Simulation summary

With DFT-r2SCAN, we obtain for Zn incorporated on the Fe sublattice (12-fold site) in diiron arsenide (space group P4/nmm) (substituted fraction x = 1/16) a density of states within about 0.4 eV of the Fermi level of 0.767 states/eV per atom, a spin polarisation near the Fermi level of -41.27 %, a net spin moment of the cell of 36.82 μB and a largest spin moment on one atom of 2.757 μB.

With DFT-PBEsol, we obtain for Sn substituting for Ga in GaAlNP (space group Pmm2) (1 in 8) a density of states within about 0.4 eV of the Fermi level of 0.072 states/eV per atom.

With DFT-PBEsol, we obtain for Au4Pb2As2PSb (space group Cm) a density of states within about 0.4 eV of the Fermi level of 0.374 states/eV per atom.

With r2SCAN+rVV10, we obtain for Hf6O (space group P-31c) a density of states within about 0.4 eV of the Fermi level of 0.515 states/eV per atom.

Calculations on Bi incorporated on the Sn sublattice in a sheet of TiSnS2Se2 (25% Bi-doped) with DFT-PBEsol yield a density of states within about 0.4 eV of the Fermi level of 0.225 states/eV per atom.

With DFT-r2SCAN, we obtain for Zr3NbC4 (space group R-3m) a density of states within about 0.4 eV of the Fermi level of 0.228 states/eV per atom.

With DFT-PBE, we obtain for Mn substituting for Ti in TiSi (space group Cmmm) (1 in 16) a density of states within about 0.4 eV of the Fermi level of 0.649 states/eV per atom, a spin polarisation near the Fermi level of 2.72 %, a net spin moment of the cell of 2.581 μB and a largest spin moment on one atom of 2.424 μB.

Calculations on ZrMn4Al8 (space group I4/mmm) with DFT-PBEsol yield a density of states within about 0.4 eV of the Fermi level of 0.658 states/eV per atom.

With SCAN, we obtain for Pb substituting for In (next to 1 As and 3 Sb) in In3AsSb2 (space group P3m1) (1 in 12) a density of states within about 0.4 eV of the Fermi level of 0.119 states/eV per atom.

With DFT-PBE, we obtain for BaPb3 (space group Pm-3m) a density of states within about 0.4 eV of the Fermi level of 0.469 states/eV per atom.

With DFT-PBEsol, we obtain for RbBiO3 (space group Pm-3m) a density of states within about 0.4 eV of the Fermi level of 0.318 states/eV per atom, a shear modulus (Hill average) of 71.72 GPa, a Young's modulus (Hill average) of 169.8 GPa, an elastic constant C11 of 226.3 GPa, an elastic constant C12 of 21.16 GPa and an elastic constant C44 of 56.26 GPa.

With DFT-r2SCAN, we obtain for a neutral missing Cu atom (8-fold site) in CaCu5-type YCu5 (36-atom simulation cell) a density of states within about 0.4 eV of the Fermi level of 0.486 states/eV per atom.

With DFT-PBEsol, we obtain for a neutral missing Se atom in PtSeTe (space group P3m1) (27-atom simulation cell) (remark: doubtful) a density of states within about 0.4 eV of the Fermi level of 0.363 states/eV per atom.

With DFT-PBEsol, we obtain for As incorporated on the P sublattice in Mo4BCP2 (space group P-3m1) (substituted fraction x = 1/8) a density of states within about 0.4 eV of the Fermi level of 0.651 states/eV per atom.

Calculations on neutral Si on the Ge site (site 2 of 4) in SnSi4CGe4 (space group Cm) (30-atom simulation cell) with DFT-PBE yield a density of states within about 0.4 eV of the Fermi level of 0.108 states/eV per atom.

With r2SCAN+D3(BJ), we obtain for a neutral missing Se atom (next to 3 Ti) in ordered Hf0.5Ti0.5Se2 (space group P-3m1) (24-atom simulation cell) a density of states within about 0.4 eV of the Fermi level of 0.422 states/eV per atom.

With DFT-PBE, we obtain for rocksalt titanium nitride (space group Fm-3m) a density of states within about 0.4 eV of the Fermi level of 0.436 states/eV per atom.

With DFT-r2SCAN, we obtain for P incorporated on the Se sublattice in NaCl-type yttrium monoselenide (12.5% P-doped) a density of states within about 0.4 eV of the Fermi level of 0.399 states/eV per atom.

Calculations on neutral Si on the Sn site (site 1 of 4) in Sn2Si5 (space group R3m) (42-atom simulation cell) with DFT-PBEsol yield a density of states within about 0.4 eV of the Fermi level of 0.077 states/eV per atom.

Calculations on neutral Si on the Ni site in PtNiSi (space group I-4m2) (24-atom simulation cell) with DFT-PBE yield a density of states within about 0.4 eV of the Fermi level of 0.502 states/eV per atom.

Calculations on Ag substituting for Ni in PdNi (space group C2/m) (12.5% Ag) with PBE+rVV10L yield a density of states within about 0.4 eV of the Fermi level of 1.375 states/eV per atom, a spin polarisation near the Fermi level of -57.93 %, a net spin moment of the cell of 7.234 μB and a largest spin moment on one atom of 0.802 μB.

With RPBE, we obtain for Ni3IrSi4 (space group Pm) a density of states within about 0.4 eV of the Fermi level of 0.286 states/eV per atom.

With DFT (LDA), we obtain for Ge incorporated on the As sublattice (site 1 of 2) in Ga3NAs2 (space group P3m1) (substituted fraction x = 1/8) a density of states within about 0.4 eV of the Fermi level of 0.136 states/eV per atom.

With DFT-PBEsol, we obtain for Co incorporated on the Pt sublattice in FePtPdNi (space group Pmmm) (25% Co-doped) a density of states within about 0.4 eV of the Fermi level of 0.872 states/eV per atom, a spin polarisation near the Fermi level of -50.52 %, a net spin moment of the cell of 19.53 μB and a largest spin moment on one atom of 3.059 μB.

With DFT-PBEsol, we obtain for As incorporated on the Si sublattice in A15 trimolybdenum silicide (substituted fraction x = 1/8) a density of states within about 0.4 eV of the Fermi level of 0.493 states/eV per atom.

With GFN1-xTB (tight binding), we obtain for a neutral Si vacancy (site 5 of 5) in NbSi5C6 (space group P3m1) (48-atom cell) a density of states within about 0.4 eV of the Fermi level of 0.294 states/eV per atom.

Calculations on Bi incorporated on the Se sublattice in CuRh2Se4 (space group I4_1/amd) (substituted fraction x = 1/16) with DFT-PBEsol (remark: doubtful: this method may have relaxed the cell to another structure than the given one) yield a density of states within about 0.4 eV of the Fermi level of 0.385 states/eV per atom.

With LAK, we obtain for Y incorporated on the Hf sublattice in Cu3Au-type HfIr3 (substituted fraction x = 1/8) a density of states within about 0.4 eV of the Fermi level of 0.675 states/eV per atom.

With r2SCAN+D3(BJ)-ATM+SOC, we obtain for WC-type niobium nitride a density of states within about 0.4 eV of the Fermi level of 0.101 states/eV per atom.

With DFT-PBEsol, we obtain for a neutral O vacancy (site 3 of 3) in NbTi3O8 (space group Cmmm) (24-atom cell) a density of states within about 0.4 eV of the Fermi level of 0.469 states/eV per atom.

Calculations on Sb incorporated on the Si sublattice (site 1 of 2) in Ge3Si2C (space group P3m1) (substituted fraction x = 1/8) with AM05 yield a density of states within about 0.4 eV of the Fermi level of 0.173 states/eV per atom.

With AM05, we obtain for VMo3Co4Si4 (space group P-43m) (remark: doubtful) a density of states within about 0.4 eV of the Fermi level of 0.940 states/eV per atom and a spin polarisation near the Fermi level of 22.42 %.